crystal; case; functional; kinetic energy of the carbon atom's motion normal to the surface at 4.13 fs into the trajectory [eV]; kinetic energy of the carbon atom's motion normal to the surface at 8.68 fs into the trajectory [eV]; kinetic energy of the carbon atom's motion normal to the surface at 13.15 fs into the trajectory [eV]; kinetic energy of the carbon atom's motion normal to the surface at 19.85 fs into the trajectory [eV]; kinetic energy of the carbon atom's motion normal to the surface at 27.96 fs into the trajectory [eV]; kinetic energy of the carbon atom's motion normal to the surface at 39.42 fs into the trajectory [eV]
bare 4H-SiC(11-20); recoil ejection of C from the surface, single trajectory, topmost C bonded to 3 Si atoms of the slab and given 10.97 eV of kinetic energy along the outward normal, 1.07 nm² supercell, T = 0 K; r2SCAN molecular dynamics; 9.79; 7.26; 4.86; 2.80; 1.75; 0.90